Calculated properties

| crystal | symmetry | system | theory | result |
|---|---|---|---|---|
| NbZrPb2O6 | P4/mmm | - | PBEsol | cell volume per atom 14 Å^3/atom |
| SnSi2O6 | C2 | -1% axial strain in the [100] direction | r2SCAN+D3(BJ) | calculated band gap 3.8 eV |